DFT results

ZnCoFe4O8 (F-43m), (110) surface, on: cation
functional: r2SCAN+U
energy of adsorption of NH3 at a metal or metalloid ion site: -1.79 eV

InCrO3 (No. 148), (01-12) surface, on: cation
functional: r²SCAN
energy of adsorption of NH3 at a metal or metalloid ion site: -1.39 eV

Sr2GdMoO6 (No. 14), (010) surface
functional: r2SCAN+U
remark: with the NH3 split
energy of adsorption of NH3 at a metal or metalloid ion site: -1.31 eV

Ca5Y3Mn3Ti5O24 (No. 1), (100) surface
functional: r2SCAN+U
energy of adsorption of NH3 at a metal or metalloid ion site: -1.09 eV

Ba2MnTiO6 (No. 166), (01-12) surface, on: cation
functional: r2SCAN+U
energy of adsorption of NH3 at a metal or metalloid ion site: -1.06 eV

Gd2W4O15 (No. 14), (010) surface, on: cation
functional: r2SCAN+U
energy of adsorption of NH3 at a metal or metalloid ion site: -1.40 eV

BiCoO3 (No. 62), (011) surface
functional: r2SCAN+U
energy of adsorption of NH3 at a metal or metalloid ion site: -0.90 eV

CaV2O4 (No. 70), (001) surface
functional: r2SCAN+U
energy of adsorption of NH3 at a metal or metalloid ion site: -0.87 eV

V6O11 (P-1), (103) surface
functional: r2SCAN+U
energy of adsorption of NH3 at a metal or metalloid ion site: -1.33 eV
H2O adsorption energy minus NH3 adsorption energy on a metal/metalloid cation: 0.18 eV

NaCl-type BaO, (100) surface, on: cation
functional: r²SCAN
remark: with the NH3 split
energy of adsorption of NH3 at a metal or metalloid ion site: -0.66 eV

antifluorite Li2O, (111) surface
functional: r²SCAN
energy of adsorption of NH3 at a metal or metalloid ion site: -0.26 eV

Cd3SiO5 (No. 129), (101) surface
functional: r²SCAN
energy of adsorption of NH3 at a metal or metalloid ion site: -1.17 eV

MnTiO3 (R3c), (11-20) surface
functional: r2SCAN+U
energy of adsorption of NH3 at a metal or metalloid ion site: -1.14 eV

V2O3 (No. 73), (111) surface, on: cation
functional: r2SCAN+U
energy of adsorption of NH3 at a metal or metalloid ion site: -1.11 eV

Co10Ge3O16 (No. 166), (10-11) surface
functional: r2SCAN+U
energy of adsorption of NH3 at a metal or metalloid ion site: -1.92 eV

CeZr11O24 (No. 1), (001) surface
functional: r²SCAN
energy of adsorption of NH3 at a metal or metalloid ion site: -1.13 eV